Calculated properties

NiAuCu2In2(11-20) surface in P3m1, thickness t = 6.6 Å / LDA / work function φ 4.73 eV
alpha-Sr2CrO4(001) surface in I4/mmm, thickness t = 6.4 Å / PBEsol / work function φ 2.64 eV
copper(111) surface, thickness t = 4.1 Å / PBEsol (remark: doubtful: the k-mesh, or the interpolation on it, may be too coarse) / work function φ 4.85 eV [experiment: work function = 4.86 eV (single crystal, (111) face, photoelectric)]
CoNiAl2(001) surface in P2_1, thickness t = 13.7 Å / LDA / work function φ 4.69 eV
Ti2W3(100) surface in C2/m, thickness t = 19.3 Å / PBE / work function φ 3.95 eV
TiMoSi4 in P2/c, (001) surface, 8.9 Å film / r²SCAN / work function φ 4.84 eV
MnFe2Ni3(001) surface in P2/m, thickness t = 6.1 Å / PBEsol / work function φ 5.00 eV
Ge3C in P3m1, (11-20) surface, 3.6 Å film / optB88-vdW / work function φ 4.53 eV
full-Heusler MnCo2Ge(110) surface, thickness t = 8.0 Å / PBEsol / work function φ 4.76 eV
Si3CGe2(11-20) surface in P3m1, thickness t = 5.5 Å / PBE / work function φ 4.79 eV
WMo(010) surface in Cmmm, thickness t = 11.1 Å / PBE / work function φ 4.62 eV
Ge2SSe, Bi substituting for Ge (Bi_{Ge}) (next to 2 S and 1 Se) in a sheet, site fraction 1/16 / PBE (remark: doubtful) / work function φ 3.41 eV